{"compound": "m-HfO2", "system": "V_O–Nb_Hf center, on the O site with 3 Hf neighbours at a mean 2.08 Å, net spin 1 μB at charge +2 and 0 μB at charge +1", "method": "HISS", "remark": "a lower electronic state was found; the host also self-traps holes; such values missed their lab check", "E_em for hole capture at q = +1 (vertical, if radiative) [eV]": 3.06, "vertical excitation energy from the VBM to the defect level, initial charge state +2 [eV]": 5.46}